Calculated properties

The (1 0 0) surface of Ru5VTa2 [Pbam] (10.7 Å film) was studied in hybrid DFT (HSE06), where its work function equals 3.99 eV.
The (11-20) surface of Sn6AuCo [R-3] (12.6 Å film) was studied in optPBE-vdW, where its work function equals 4.28 eV.
A nanosheet of Ta2Se [P4/nmm] (1 layer) was studied in DFT (LDA), where its work function equals 3.95 eV.
Within DFT-PBEsol, the (100) surface of LaYBC2 [I4mm] (7.5 Å film) (remark: doubtful: the cells may differ in a second way, such as a distortion that only some of them made, so their differences needn't come from the stated change) is found to have a work function of 3.53 eV.